Relaxed structures from a DFT study of these cases:
- an O vacancy with added H near the interface of amorphous Al2O3 on SnO(001)
- an O vacancy near the interface of amorphous Al2O3 on SnO(001)

They can include metastable forms and reference structures, such as a clean host or a free molecule. Learned potentials proposed many of the starting structures, and made any amorphous part.

A periodic cell (Al50HO122Sn48, charge +2, net moment 1 μB), relaxed in r2SCAN+rVV10:
221
Lattice="10.7281 0 0 0 10.7281 0 0 0 28.4067" pbc="T T T"
Sn 9.925 4.78 1.64
Sn 7.144 7.466 1.639
Sn 1.694 2.064 1.715
Sn 7.034 2.056 1.662
Sn 4.495 4.698 1.66
Sn 9.679 10.166 1.669
Sn 1.814 7.479 1.86
Sn 4.261 10.067 1.884
O 8.495 3.441 2.696
O 5.607 0.687 2.842
O 3.216 6.078 2.833
O 5.901 6.052 2.786
O 8.587 6.128 2.761
O 5.705 8.731 2.835
O 0.341 8.828 2.813
O 0.255 0.769 2.861
O 8.282 0.777 2.897
O 3.129 3.384 2.856
O 5.812 3.368 2.927
O 0.438 3.451 2.938
O 0.553 6.14 2.901
O 8.394 8.812 2.895
O 2.919 0.709 2.973
O 3.024 8.735 3.143
Sn 7.221 4.752 3.924
Sn 4.39 2.068 4.04
Sn 9.711 2.12 3.981
Sn 1.831 4.73 4.025
Sn 4.522 7.342 4.044
Sn 9.793 7.457 3.981
Sn 7.029 10.119 4.01
Sn 1.575 10.147 4.091
Sn 1.685 1.958 6.514
Sn 7.068 2.034 6.476
Sn 4.54 4.663 6.481
Sn 9.915 4.683 6.503
Sn 1.822 7.329 6.519
Sn 7.195 7.414 6.51
Sn 4.352 10.008 6.519
Sn 9.719 10.034 6.517
O 5.65 0.673 7.61
O 8.332 0.694 7.642
O 3.13 3.287 7.558
O 8.501 3.371 7.59
O 3.246 5.971 7.649
O 5.928 6.038 7.639
O 8.604 6.055 7.623
O 0.393 8.667 7.598
O 0.283 0.621 7.692
O 2.966 0.605 7.689
O 0.442 3.3 7.745
O 5.816 3.356 7.744
O 0.575 5.98 7.712
O 5.763 8.722 7.654
O 3.09 8.638 7.759
O 8.444 8.739 7.781
Sn 4.378 1.979 8.767
Sn 9.728 1.989 8.791
Sn 1.888 4.626 8.797
Sn 7.228 4.71 8.771
Sn 4.518 7.313 8.805
Sn 9.875 7.347 8.814
Sn 1.674 9.988 8.817
Sn 7.037 10.1 8.8
Sn 1.781 1.802 11.308
Sn 7.053 1.981 11.27
Sn 4.588 4.427 11.301
Sn 10.022 4.468 11.263
Sn 1.973 7.147 11.291
Sn 7.154 7.473 11.283
Sn 9.673 9.963 11.286
Sn 4.286 9.963 11.367
O 3.147 3.176 12.228
O 8.551 3.209 12.341
O 8.708 5.883 12.34
O 0.429 8.49 12.281
O 2.833 0.364 12.445
O 8.178 0.525 12.391
O 0.158 0.477 12.482
O 0.699 5.807 12.493
O 3.367 5.797 12.491
O 6.039 6.149 12.451
O 5.814 8.824 12.477
O 5.556 0.792 12.553
O 0.492 3.131 12.587
O 3.143 8.459 12.564
O 8.502 8.59 12.692
H 4.831 1.332 12.912
Sn 9.949 7.191 13.341
Sn 2.037 4.374 13.504
Sn 7.245 4.652 13.451
Sn 9.742 1.875 13.633
Sn 1.623 9.867 13.612
Sn 4.565 7.236 13.672
Sn 7.046 10.039 13.706
O 10.533 4.553 15.563
Al 10.449 6.542 15.832
O 1.569 6.281 16.033
Sn 4.555 2.794 16.22
Al 1.442 4.537 16.377
O 3.154 8.833 16.457
O 0.134 8.195 16.672
O 9.004 6.035 16.886
Al 1.923 7.755 16.912
O 2.707 3.474 17.043
Al 9.621 4.372 17.057
O 8.915 0.038 17.309
O 3.631 0.998 17.268
O 0.57 1.691 17.281
Al 3.899 9.961 17.507
O 8.646 2.998 17.57
Al 9.889 9.278 17.636
Al 2.177 1.926 17.814
O 5.641 3.797 17.763
Al 9.703 1.523 17.864
O 0.403 4.686 17.976
O 8.321 8.522 17.96
O 5.646 9.438 17.98
Al 7.361 10.19 18.169
Al 8.405 6.819 18.338
Al 7.054 2.923 18.462
O 4.405 6.622 18.457
O 1.782 7.16 18.631
O 6.707 1.207 18.686
O 6.775 6.57 18.78
Al 5.579 7.878 18.898
O 2.894 9.692 18.969
Al 5.71 5.14 19.05
O 10.708 9.426 19.222
Al 0.55 5.904 19.312
O 9.497 6.146 19.546
O 9.59 1.272 19.58
O 2.312 1.861 19.623
Al 3.252 6.186 19.693
O 7.079 4.112 19.76
Al 1.581 8.584 19.907
O 7.704 10.108 19.957
O 1.942 4.988 20.112
Al 2.941 0.237 20.177
O 4.573 5.148 20.439
Al 6.454 0.736 20.483
Al 9.536 10.043 20.468
O 5.718 8.355 20.644
O 4.577 0.562 20.709
Al 2.134 3.299 20.766
O 0.579 7.239 20.758
O 3.047 7.46 20.937
Al 9.99 2.011 21.078
O 1.867 9.927 21.177
Al 9.406 6.636 21.333
O 8.942 8.425 21.287
O 6.287 2.294 21.36
O 0.615 3.018 21.525
Al 7.235 8.97 21.533
Al 7.264 3.898 21.574
O 10.067 0.381 21.82
O 3.591 3.143 21.753
O 8.867 3.163 21.794
O 7.838 5.786 21.857
Al 4.498 7.923 21.899
Al 4.693 1.814 22.004
Al 1.428 6.397 22.114
O 6.869 10.654 22.099
Al 4.336 4.824 22.239
O 10.554 5.55 22.328
O 4.972 6.473 22.714
Al 2.097 9.406 22.839
O 2.615 5.263 22.856
Al 10.105 3.879 22.95
O 6.012 4.295 22.982
O 3.869 9.198 22.964
Al 6.716 6.315 23.143
O 6.875 8.207 23.08
O 1.482 7.786 23.26
Al 10.499 0.541 23.562
Al 7.378 0.571 23.634
O 4.407 1.069 23.557
O 10.504 2.275 23.878
O 1.368 10.594 23.852
O 7.274 2.242 24.099
O 8.94 10.635 24.112
O 9.084 4.371 24.332
Al 4.665 9.936 24.391
O 3.992 3.65 24.6
Al 2.643 4.795 24.616
Al 5.851 3.321 24.683
O 7.137 6.589 24.838
O 6.406 10.361 24.826
Al 6.919 8.401 24.912
Al 1.43 7.4 24.989
Al 3.726 1.793 25.103
O 1.04 4.277 25.126
O 5.121 8.359 25.246
Al 8.363 2.94 25.438
O 2.879 6.393 25.41
Al 0.478 2.521 25.549
O 10.641 6.688 25.467
O 3.595 10.599 25.64
O 2.085 1.823 25.693
Al 10.049 5 25.701
O 1.426 8.886 25.818
Al 1.678 10.708 25.84
O 10.676 0.57 25.92
O 5.284 2.015 25.891
O 6.968 3.991 25.896
Al 9.083 10.557 25.913
O 8.448 8.825 26.017
Al 4.303 7.18 26.316
Al 6.309 0.721 26.444
O 8.015 1.165 26.389
O 9.846 3.289 26.428
Al 7.045 5.674 26.355
Al 9.563 7.518 26.688
O 8.749 5.934 26.857
O 5.528 6.185 26.987
O 3.41 8.223 27.436
Al 3.871 9.979 27.444
Al 1.582 8.665 27.633
O 5.532 10.452 27.577
O 2.104 10.393 27.685
O 10.649 8.142 27.877

A periodic cell (Al50HO122Sn48, net moment 1 μB), relaxed in r2SCAN+rVV10:
221
Lattice="10.7281 0 0 0 10.7281 0 0 0 28.4067" pbc="T T T"
Sn 9.909 4.77 1.646
Sn 7.132 7.46 1.646
Sn 1.68 2.067 1.716
Sn 7.019 2.055 1.668
Sn 4.482 4.708 1.671
Sn 9.66 10.156 1.666
Sn 1.805 7.478 1.853
Sn 4.249 10.079 1.879
O 8.48 3.429 2.701
O 5.59 0.696 2.843
O 0.237 0.762 2.844
O 3.114 3.393 2.849
O 3.207 6.087 2.841
O 5.891 6.057 2.796
O 8.577 6.119 2.765
O 5.691 8.737 2.819
O 0.327 8.819 2.795
O 8.265 0.764 2.893
O 0.423 3.443 2.937
O 5.795 3.375 2.921
O 0.544 6.132 2.887
O 8.38 8.802 2.896
O 2.901 0.717 2.969
O 3.011 8.747 3.126
Sn 7.206 4.747 3.941
Sn 9.698 2.108 3.989
Sn 1.814 4.731 4.035
Sn 9.784 7.452 3.987
Sn 7.013 10.114 4.018
Sn 4.374 2.077 4.05
Sn 4.507 7.357 4.054
Sn 1.558 10.146 4.091
Sn 1.678 1.958 6.526
Sn 7.052 2.029 6.508
Sn 4.525 4.68 6.52
Sn 9.893 4.666 6.517
Sn 1.803 7.326 6.526
Sn 7.165 7.401 6.526
Sn 4.322 10.027 6.529
Sn 9.686 10.021 6.522
O 5.625 0.685 7.616
O 3.123 3.302 7.558
O 8.488 3.352 7.605
O 8.582 6.034 7.625
O 0.359 8.651 7.574
O 5.729 8.728 7.61
O 0.267 0.603 7.663
O 2.941 0.618 7.711
O 8.311 0.672 7.653
O 0.427 3.283 7.724
O 5.809 3.368 7.749
O 0.549 5.97 7.693
O 3.225 5.993 7.671
O 5.909 6.046 7.676
O 3.052 8.663 7.74
O 8.416 8.715 7.771
Sn 4.362 1.99 8.798
Sn 9.723 1.968 8.812
Sn 1.857 4.626 8.819
Sn 7.216 4.703 8.803
Sn 4.49 7.343 8.833
Sn 9.852 7.337 8.817
Sn 1.639 9.985 8.824
Sn 7.004 10.083 8.821
Sn 1.802 1.813 11.313
Sn 7.02 2.041 11.327
Sn 9.999 4.442 11.283
Sn 4.616 4.508 11.33
Sn 1.939 7.123 11.348
Sn 7.109 7.471 11.335
Sn 9.59 9.939 11.328
Sn 4.251 9.997 11.409
O 3.157 3.213 12.2
O 8.633 5.86 12.307
O 0.379 8.433 12.302
O 8.143 0.51 12.445
O 8.623 3.156 12.36
O 0.12 0.421 12.477
O 2.799 0.392 12.506
O 0.636 5.749 12.512
O 5.954 6.201 12.518
O 5.787 8.877 12.472
O 5.523 0.814 12.603
O 0.521 3.071 12.575
O 3.301 5.829 12.591
O 3.098 8.489 12.573
O 8.453 8.565 12.732
H 4.828 1.365 13.001
Sn 9.877 7.134 13.347
Sn 7.119 4.558 13.426
Sn 2.03 4.334 13.527
Sn 9.753 1.841 13.649
Sn 1.568 9.86 13.622
Sn 4.508 7.259 13.748
Sn 6.977 10.069 13.748
O 10.503 4.526 15.575
Al 10.428 6.49 15.823
Sn 4.675 3.581 15.867
O 1.547 6.223 16.02
Al 1.422 4.474 16.381
O 3.117 8.774 16.436
O 0.134 8.144 16.669
O 8.986 6.015 16.904
Al 1.907 7.68 16.911
O 2.746 3.499 17.049
Al 9.602 4.352 17.069
O 8.954 0.036 17.302
O 0.587 1.798 17.274
O 8.641 2.978 17.575
Al 9.916 9.263 17.614
Al 3.901 9.783 17.564
O 5.731 3.961 17.71
O 3.396 0.701 17.877
Al 9.732 1.532 17.853
Al 2.208 2.001 17.853
O 8.351 8.522 17.947
O 0.382 4.657 17.991
O 5.689 9.394 17.961
Al 7.381 10.188 18.147
Al 7.017 2.935 18.4
Al 8.414 6.824 18.35
O 4.434 6.604 18.491
O 1.793 7.072 18.628
O 6.729 1.214 18.678
O 6.803 6.617 18.873
Al 5.567 7.891 18.947
Al 5.746 5.173 19.068
O 3.126 9.297 19.103
O 0.03 9.42 19.185
Al 0.547 5.87 19.313
O 9.642 1.246 19.573
O 9.502 6.134 19.554
O 2.232 1.93 19.683
Al 3.252 6.141 19.692
Al 3.042 0.242 19.837
O 7.076 4.082 19.761
Al 1.629 8.545 19.911
O 7.719 10.107 19.941
O 1.926 4.975 20.161
Al 9.575 10.056 20.43
Al 6.459 0.747 20.456
O 4.586 5.123 20.452
O 4.595 0.567 20.639
O 0.576 7.247 20.744
O 5.713 8.364 20.681
Al 2.121 3.293 20.827
O 3.022 7.347 21.015
Al 10.011 2.01 21.068
O 1.915 9.979 21.068
Al 9.44 6.65 21.329
O 8.966 8.438 21.267
O 6.276 2.284 21.38
Al 7.257 8.978 21.518
O 0.598 3.038 21.602
Al 7.264 3.877 21.561
O 10.076 0.382 21.815
O 3.592 3.143 21.799
O 8.869 3.15 21.786
O 7.868 5.783 21.854
Al 4.486 7.905 21.905
Al 4.66 1.775 21.96
Al 1.487 6.417 22.076
O 6.88 10.657 22.083
Al 4.353 4.818 22.249
O 10.588 5.57 22.332
O 5.001 6.472 22.73
Al 2.113 9.467 22.735
Al 10.12 3.888 22.924
O 2.632 5.265 22.879
O 3.875 9.202 22.945
O 6.037 4.299 22.991
Al 6.749 6.318 23.132
O 6.929 8.21 23.075
O 1.5 7.834 23.216
Al 10.511 0.547 23.545
O 4.412 1.057 23.541
Al 7.397 0.574 23.61
O 1.383 10.604 23.822
O 10.481 2.272 23.908
O 7.3 2.24 24.094
O 8.957 10.635 24.106
O 9.112 4.382 24.321
Al 4.675 9.944 24.362
O 4.011 3.656 24.614
Al 2.659 4.802 24.622
Al 5.875 3.323 24.666
O 7.161 6.595 24.832
O 6.422 10.366 24.808
Al 1.448 7.427 24.933
Al 6.941 8.407 24.892
Al 3.745 1.798 25.083
O 1.067 4.274 25.157
O 5.141 8.366 25.226
Al 8.396 2.947 25.411
O 2.889 6.413 25.395
O 10.668 6.698 25.439
Al 0.492 2.518 25.555
O 3.614 10.598 25.629
O 2.103 1.819 25.676
Al 10.081 5.005 25.688
O 1.441 8.892 25.802
Al 1.699 10.706 25.814
O 10.698 0.564 25.929
O 5.305 2.011 25.872
O 6.994 3.991 25.884
Al 9.103 10.56 25.903
O 8.468 8.828 26.008
Al 7.068 5.675 26.339
Al 4.321 7.187 26.292
Al 6.33 0.717 26.421
O 8.035 1.161 26.387
O 9.86 3.296 26.428
Al 9.59 7.522 26.662
O 8.775 5.94 26.841
O 5.544 6.185 26.962
O 3.433 8.226 27.423
Al 3.89 9.983 27.429
Al 1.603 8.664 27.611
O 5.551 10.454 27.561
O 2.124 10.393 27.67
O 10.672 8.138 27.859

A periodic cell (Al50HO122Sn48, charge +1), relaxed in r2SCAN+rVV10:
221
Lattice="10.7281 0 0 0 10.7281 0 0 0 28.4067" pbc="T T T"
Sn 7.132 2.119 1.649
Sn 9.962 4.872 1.643
Sn 7.13 7.517 1.634
Sn 1.795 2.182 1.716
Sn 4.529 4.794 1.665
Sn 9.719 10.25 1.662
Sn 1.789 7.597 1.869
Sn 4.285 10.16 1.855
O 8.585 3.502 2.708
O 5.688 0.75 2.79
O 0.345 0.878 2.799
O 5.891 6.119 2.827
O 3.201 6.202 2.797
O 8.577 6.189 2.754
O 5.688 8.796 2.811
O 0.326 8.938 2.849
O 8.38 8.871 2.847
O 8.37 0.838 2.916
O 5.901 3.431 2.874
O 3.22 3.506 2.901
O 0.532 3.561 2.911
O 0.536 6.252 2.911
O 3.009 0.831 2.984
O 3.006 8.856 3.121
Sn 7.256 4.811 3.932
Sn 4.492 2.156 4.036
Sn 9.809 2.203 3.977
Sn 1.87 4.85 4.034
Sn 4.51 7.443 4.043
Sn 9.772 7.545 3.988
Sn 7.059 10.185 3.992
Sn 1.616 10.272 4.091
Sn 1.844 2.123 6.518
Sn 7.214 2.101 6.518
Sn 4.583 4.797 6.53
Sn 9.941 4.792 6.528
Sn 1.801 7.481 6.532
Sn 7.173 7.468 6.539
Sn 4.428 10.147 6.507
Sn 9.772 10.142 6.543
O 0.432 0.77 7.604
O 5.799 0.757 7.597
O 3.218 6.142 7.646
O 8.581 6.12 7.648
O 5.758 8.811 7.641
O 3.118 0.774 7.698
O 5.938 3.443 7.695
O 8.622 3.432 7.663
O 0.568 3.454 7.705
O 3.252 3.457 7.659
O 0.547 6.129 7.721
O 5.898 6.132 7.731
O 0.388 8.812 7.665
O 3.083 8.813 7.713
O 8.471 0.757 7.752
O 8.432 8.799 7.756
Sn 4.54 2.097 8.806
Sn 9.902 2.094 8.807
Sn 1.906 4.795 8.815
Sn 7.263 4.78 8.83
Sn 4.49 7.475 8.835
Sn 9.853 7.453 8.848
Sn 7.089 10.148 8.831
Sn 1.754 10.156 8.807
Sn 1.905 2.055 11.197
Sn 9.966 4.606 11.247
Sn 4.599 4.743 11.316
Sn 10.111 10.165 11.314
Sn 7.37 1.788 11.433
Sn 6.961 7.595 11.464
Sn 1.897 7.523 11.563
O 3.26 3.335 12.278
H 6.085 3.61 12.263
Sn 4.314 10.558 12.276
O 0.731 0.691 12.377
O 0.583 3.319 12.367
O 8.639 5.867 12.373
O 0.64 5.964 12.448
O 0.172 8.594 12.429
O 8.661 3.176 12.487
O 3.315 6.023 12.534
O 8.735 0.459 12.625
O 5.938 6.13 12.573
O 6.117 0.793 12.793
O 5.562 8.883 12.783
O 8.186 8.446 12.932
O 2.846 8.577 13.201
Sn 2.01 4.564 13.443
Sn 9.795 7.22 13.442
Sn 7.287 4.619 13.538
Sn 10.107 1.92 13.64
Sn 4.519 7.293 13.902
Sn 7.249 10.084 13.919
O 3.537 0.391 14.231
Sn 1.813 9.874 14.494
Sn 4.21 2.051 15.379
O 10.49 4.563 15.513
Al 10.452 6.524 15.9
O 1.639 6.178 16.137
Al 1.393 4.426 16.272
O 3.053 8.785 16.301
O 10.675 8.095 16.644
O 2.543 3.201 16.688
O 8.9 5.917 16.868
Al 9.545 4.277 16.979
O 3.511 0.82 17.085
Al 2.5 7.353 17.1
O 0.504 1.407 17.295
O 8.796 10.649 17.283
Al 3.82 9.866 17.425
O 8.615 2.86 17.469
Al 9.748 9.145 17.593
Al 2.121 1.806 17.668
O 5.68 3.77 17.694
Al 9.627 1.382 17.828
O 0.317 4.548 17.939
O 5.537 9.365 17.901
O 8.15 8.414 17.973
Al 7.249 10.103 18.113
O 3.988 6.937 18.224
Al 6.983 2.802 18.301
Al 8.236 6.698 18.282
O 6.62 1.104 18.629
O 1.609 7.072 18.649
O 6.544 6.449 18.66
Al 5.443 7.82 18.811
O 2.793 9.586 18.873
Al 5.792 4.873 19.027
O 10.562 9.352 19.19
Al 0.415 5.79 19.251
O 2.289 1.781 19.497
O 9.367 6.077 19.506
O 9.459 1.168 19.555
Al 3.132 6.161 19.622
O 7.137 3.935 19.737
Al 1.379 8.534 19.82
O 7.582 10.019 19.917
O 1.87 4.916 20.042
Al 2.864 0.145 20.073
O 4.527 5.187 20.245
Al 6.371 0.669 20.415
Al 9.411 9.992 20.421
O 4.489 0.482 20.645
Al 2.075 3.209 20.631
O 5.602 8.269 20.561
O 0.45 7.176 20.739
O 2.938 7.336 20.948
Al 9.932 1.924 21.022
O 1.788 9.848 21.093
O 6.214 2.206 21.329
Al 9.349 6.581 21.288
O 8.838 8.362 21.258
O 0.578 2.913 21.427
Al 7.234 3.78 21.546
Al 7.13 8.899 21.459
O 3.559 3.115 21.606
O 10.003 0.3 21.779
O 8.828 3.057 21.79
O 7.785 5.7 21.814
Al 4.412 7.848 21.843
Al 4.604 1.744 21.928
Al 1.383 6.339 22.045
O 6.769 10.578 22.049
Al 4.27 4.774 22.114
O 10.51 5.46 22.279
O 4.912 6.391 22.625
O 2.567 5.191 22.794
Al 2.017 9.332 22.76
Al 10.061 3.805 22.907
O 5.933 4.22 22.905
O 3.79 9.131 22.9
O 6.763 8.134 23.008
Al 6.648 6.24 23.072
O 1.41 7.717 23.216
Al 10.438 0.474 23.513
O 4.308 1.016 23.489
Al 7.305 0.51 23.563
O 10.479 2.21 23.822
O 1.304 10.514 23.794
O 7.205 2.179 24.043
O 8.867 10.583 24.055
O 9.025 4.295 24.284
Al 4.587 9.872 24.323
Al 2.585 4.735 24.549
Al 5.775 3.253 24.615
O 3.919 3.575 24.553
O 7.068 6.524 24.768
Al 6.839 8.334 24.839
O 6.331 10.298 24.757
Al 1.364 7.338 24.941
Al 3.653 1.73 25.048
O 0.982 4.217 25.078
O 5.044 8.296 25.183
Al 8.292 2.878 25.387
O 2.815 6.331 25.358
O 10.576 6.624 25.423
Al 0.42 2.461 25.497
O 3.53 10.535 25.584
O 2.018 1.753 25.651
Al 9.987 4.935 25.65
O 5.218 1.944 25.827
O 6.891 3.93 25.83
O 1.365 8.818 25.783
Al 1.613 10.637 25.786
O 10.608 0.496 25.856
Al 9.011 10.491 25.85
O 8.374 8.759 25.951
O 7.945 1.1 26.333
Al 6.976 5.613 26.289
Al 4.232 7.126 26.268
Al 6.242 0.648 26.372
O 9.782 3.22 26.376
Al 9.492 7.456 26.637
O 8.676 5.87 26.797
O 5.465 6.133 26.924
O 3.352 8.168 27.4
Al 3.806 9.925 27.394
O 5.474 10.381 27.512
Al 1.51 8.615 27.607
O 2.044 10.343 27.634
O 10.573 8.088 27.826

A periodic cell (Al50HO122Sn48, charge +3), relaxed in r2SCAN+rVV10:
221
Lattice="10.7281 0 0 0 10.7281 0 0 0 28.4067" pbc="T T T"
Sn 7.14 2.023 1.624
Sn 4.575 4.694 1.629
Sn 10.014 4.751 1.593
Sn 7.156 7.439 1.602
Sn 9.732 10.129 1.621
Sn 1.814 2.053 1.678
Sn 1.837 7.47 1.848
Sn 4.31 10.06 1.865
O 8.62 3.402 2.671
O 8.626 6.089 2.685
O 0.354 0.746 2.779
O 5.697 0.666 2.808
O 5.94 6.037 2.806
O 3.255 6.08 2.791
O 5.721 8.713 2.831
O 0.348 8.809 2.824
O 8.407 8.77 2.849
O 8.373 0.741 2.889
O 5.935 3.345 2.884
O 0.562 3.426 2.906
O 3.253 3.393 2.856
O 0.588 6.12 2.901
O 3.013 0.724 2.992
O 3.032 8.735 3.135
Sn 9.825 2.084 3.928
Sn 7.312 4.723 3.879
Sn 9.805 7.42 3.934
Sn 4.505 2.065 4.009
Sn 1.913 4.72 3.991
Sn 4.546 7.332 4.02
Sn 7.088 10.093 3.97
Sn 1.623 10.149 4.056
Sn 7.201 1.999 6.424
Sn 9.984 4.627 6.433
Sn 4.616 4.691 6.448
Sn 1.826 7.332 6.439
Sn 7.187 7.36 6.435
Sn 9.79 9.988 6.425
Sn 4.437 10.068 6.444
Sn 1.853 1.988 6.453
O 8.608 5.977 7.51
O 0.424 0.596 7.564
O 8.472 0.63 7.609
O 5.793 0.677 7.57
O 3.272 3.348 7.573
O 8.646 3.297 7.602
O 3.254 6.028 7.584
O 0.41 8.653 7.608
O 5.763 8.73 7.607
O 3.103 0.658 7.681
O 0.588 3.264 7.725
O 5.965 3.365 7.678
O 0.584 5.955 7.658
O 5.93 6.054 7.702
O 3.093 8.696 7.65
O 8.454 8.663 7.673
Sn 9.885 1.918 8.702
Sn 4.544 2.012 8.749
Sn 1.946 4.651 8.74
Sn 7.316 4.681 8.717
Sn 9.868 7.295 8.72
Sn 4.5 7.381 8.721
Sn 1.749 10.012 8.713
Sn 7.121 10.041 8.727
Sn 1.909 1.8 11.209
Sn 9.964 4.481 11.179
Sn 4.586 4.931 11.212
Sn 1.753 7.232 11.213
Sn 7.284 7.152 11.202
Sn 9.818 9.841 11.225
Sn 7.526 1.889 11.252
Sn 4.353 9.955 11.267
O 8.701 5.889 12.095
O 0.51 0.424 12.257
O 8.91 3.011 12.326
O 3.142 6.025 12.349
O 8.412 0.321 12.377
O 5.775 6.295 12.368
O 3.01 8.687 12.35
O 3.653 3.444 12.476
O 0.561 5.742 12.465
O 0.317 8.449 12.489
O 3.294 0.676 12.598
O 0.891 3.057 12.566
O 8.348 8.385 12.684
O 5.643 9.226 12.715
O 6.21 1.932 13.089
Sn 9.796 7.019 13.378
Sn 2.045 4.566 13.516
Sn 10.119 1.879 13.61
Sn 4.52 7.449 13.617
Sn 1.691 9.866 13.616
H 6.8 2.348 13.736
Sn 7.325 9.861 13.778
Sn 4.235 2.034 13.86
O 10.416 4.475 15.65
Al 10.359 6.479 15.888
Sn 4.475 4.283 16.149
O 1.459 6.161 16.119
O 3.109 8.681 16.459
Al 1.246 4.43 16.579
O 0.083 8.154 16.658
O 8.896 6.022 16.929
Al 1.852 7.659 16.959
O 2.719 3.599 17.103
Al 9.482 4.361 17.149
O 3.467 0.807 17.236
O 8.945 0.05 17.315
O 0.578 1.957 17.256
Al 3.823 9.867 17.493
O 8.55 2.951 17.573
Al 9.87 9.262 17.648
Al 2.268 1.93 17.751
O 5.659 3.928 17.806
Al 9.733 1.551 17.863
O 8.291 8.532 17.944
O 5.615 9.398 17.977
O 0.245 4.661 18.093
Al 7.334 10.188 18.183
Al 8.365 6.849 18.397
Al 6.976 2.891 18.487
O 4.382 6.566 18.485
O 6.663 1.181 18.717
O 1.731 7.095 18.67
O 6.751 6.61 18.889
Al 5.512 7.886 18.945
O 2.911 9.544 19.016
Al 5.747 5.161 19.189
O 10.689 9.38 19.232
Al 0.496 5.881 19.404
O 9.624 1.262 19.566
O 2.314 1.832 19.591
O 9.443 6.16 19.596
Al 3.224 6.133 19.734
O 7.066 4.065 19.812
Al 1.576 8.535 19.946
O 7.688 10.088 19.969
Al 2.931 0.191 20.129
O 1.919 4.936 20.122
Al 6.417 0.703 20.51
O 4.558 5.136 20.507
Al 9.516 10.001 20.486
O 4.548 0.526 20.722
O 5.666 8.349 20.688
Al 2.112 3.241 20.761
O 0.552 7.21 20.803
O 3.013 7.411 20.973
Al 9.973 1.986 21.081
O 1.845 9.913 21.181
O 8.907 8.4 21.316
O 6.249 2.259 21.395
Al 9.355 6.61 21.387
O 0.597 2.981 21.54
Al 7.236 3.845 21.634
Al 7.2 8.945 21.564
O 10.03 0.355 21.826
O 3.557 3.114 21.774
O 8.846 3.121 21.822
O 7.798 5.751 21.897
Al 4.458 7.888 21.943
Al 4.646 1.774 22.019
O 6.845 10.627 22.121
Al 1.395 6.375 22.166
Al 4.295 4.787 22.302
O 10.52 5.517 22.352
O 4.933 6.444 22.771
Al 2.066 9.398 22.85
O 2.574 5.238 22.9
Al 10.081 3.842 22.978
O 5.984 4.266 23.024
O 3.832 9.172 22.992
O 6.846 8.177 23.109
Al 6.679 6.286 23.184
O 1.451 7.776 23.288
Al 10.47 0.523 23.563
O 4.373 1.039 23.579
Al 7.355 0.552 23.653
O 10.486 2.25 23.906
O 1.331 10.574 23.874
O 7.248 2.221 24.125
O 8.92 10.619 24.134
O 9.06 4.342 24.36
Al 4.638 9.915 24.407
O 3.963 3.632 24.618
Al 5.824 3.298 24.712
Al 2.607 4.772 24.658
O 6.381 10.341 24.845
O 7.114 6.569 24.874
Al 6.896 8.381 24.939
Al 1.402 7.384 25.014
Al 3.695 1.772 25.119
O 1.01 4.252 25.175
O 5.098 8.342 25.275
O 2.848 6.375 25.442
Al 8.335 2.918 25.468
O 10.614 6.666 25.491
Al 0.447 2.491 25.584
O 2.059 1.8 25.719
Al 10.025 4.974 25.73
O 3.564 10.573 25.658
O 1.388 8.87 25.846
O 5.252 1.992 25.912
O 6.939 3.968 25.928
Al 9.061 10.541 25.934
Al 1.645 10.69 25.861
O 10.65 0.555 25.97
O 8.427 8.807 26.045
Al 4.279 7.157 26.337
O 7.987 1.144 26.413
Al 7.021 5.651 26.386
Al 6.283 0.698 26.454
O 9.813 3.264 26.462
Al 9.54 7.496 26.711
O 8.725 5.912 26.893
O 5.503 6.166 27.02
Al 3.846 9.957 27.439
O 3.387 8.203 27.456
O 5.505 10.437 27.598
Al 1.558 8.645 27.651
O 2.084 10.372 27.715
O 10.629 8.107 27.913
